Calculated properties

| formula | space group | method | result |
|---|---|---|---|
| orthorhombic BaCa5 | Cmmm, orthorhombic | r2SCAN | number of electrons in occupied 5p states per Ba atom 6.0; occupied Ba 5p band center relative to the Fermi level -14.35 eV |
| rhombohedral AuCoO2 | R-3m, rhombohedral | r²SCAN+U | splitting of the top two valence bands 1.45 eV |
| tetragonal AsFeTa4 | P4/mcc, tetragonal | r2SCAN | total spin mag. moment incl. SO coupling 0.00 μB per formula unit |
| hexagonal terbium hydroxide | - | r2SCAN | single-crystal elastic constant C11 121 GPa; single-crystal elastic constant C12 48.9 GPa; single-crystal elastic constant C13 64.0 GPa; single-crystal elastic constant C33 185 GPa; single-crystal elastic constant C44 29.3 GPa |
| Sr2LaPuO6 | P21/c | HSE06 | calculated lowest direct bandgap 3.19 eV |
| orthorhombic Au2La3Mg2Si4 | Immm, orthorhombic | r2SCAN | compression modulus 83 GPa |
| orthorhombic AgF7Sb | Pnma, orthorhombic | r2SCAN | largest sphere-integrated spin magnetic moment 0.46 Bohr magnetons; energy of the lowest competing magnetic order relative to the lowest altermagnetic order -0.8 meV per magnetic atom |
| tetragonal FeSc2Y | P4/mmm, tetragonal | r2SCAN | ΔH_f 0.1 eV/atom |